BaCeN2 (P63/mmc), (10-12)-oriented surface | r2SCAN+rVV10 | surface energy per unit area 1.01 J/m²